First-principles data

1. ordered FrI0.25Br0.75 [Im-3m, cubic]: r2SCAN+rVV10 cell volume per atom 43.2 Å³ per atom